DFT results

Formula, Symmetry, Case, Method, Remark, Result
Mg8NbPd40Sb7, "I4/mmm, tetragonal", -, DFT-r2SCAN, -, calculated band gap 0.00 eV
MgSb2(PO4)2(OH)2, P1, (001) surface, DFT-r2SCAN, perhaps lowered by a distortion, surface formation energy 0.74 J m-2
Sr24CrHf5O36, P-3, (1-10) surface, DFT-r2SCAN, -, surface formation energy 0.86 J m-2
NaBi4Cu3W8O32, "P-1, triclinic", -, DFT-HSE06, -, atomic volume 13.4 Å³ per atom
ordered CaTa0.125Nb0.875O4, "P1, triclinic", -, DFT-r2SCAN, -, shear modulus G 39 GPa; Young's modulus (Y) 103 GPa
CuMg2IrO6, P21/c, -, DFT-r2SCAN, -, magnetic moment per atom 0.00 μB per atom
HfNiBi, Pmma, "(001) surface, no spin", DFT-r2SCAN, -, workfunction 4.18 eV
SrWN3, "P2_1/c, monoclinic", -, DFT-r2SCAN, -, calculated band gap 1.17 eV
SrTh3As4, Pmmm, -, r²SCAN+rVV10, -, formation energy per atom -1.60 eV per atom
TiV2, "I4/mmm, tetragonal", -, r²SCAN+rVV10, -, incompressibility 118 GPa
HoGa, Cmcm, -, DFT-r2SCAN, -, shear modulus G 50 GPa; Young's modulus (Y) 122 GPa
MnFe2Co3, "P-3m1, trigonal", -, DFT-r2SCAN, -, Wulff-shape surface energy Σγ_hkl A_hkl/ΣA_hkl 2.80 J m-2; fraction of the Wulff shape covered by the predominant {hkl} family 17 %; equilibrium crystal shape (ECS) flatness 1; elongation of the Wulff shape 1.01; degree of sphericity of the equilibrium crystal habit 0.98; ΔEf (5 nm particle) 0.019 eV per atom
Na2LiAlP2, "Ibam, orthorhombic", -, r²SCAN+rVV10, -, incompressibility 42 GPa
CsAg3Se2, "C2/m, monoclinic", -, r²SCAN+rVV10, -, incompressibility 36 GPa
HfTi4N4, C2/m, (201) surface, DFT-r2SCAN, -, surface formation energy 1.75 J m-2
Ca3Au4, "R-3, rhombohedral", -, DFT-r2SCAN, -, formation energy per atom -0.82 eV per atom